Computed values

hexagonal ordered Hf0.5Zr0.5Mn2 (#186) by DFT-r2SCAN => states at the Fermi level per eV per atom of its element (Hf 5d) 0.49, states at the Fermi level per eV per atom of its element (Zr 4d) 0.47, states at the Fermi level per eV per atom of its element (Mn 3d) 0.32
orthorhombic Pt2 Se2 Y7 (#44) by DFT-r2SCAN => states at the Fermi level per eV per atom of its element (Y 4d) 0.91, states at the Fermi level per eV per atom of its element (Pt 5d) 0.14, states at the Fermi level per eV per atom of its element (Se 4p) 0.048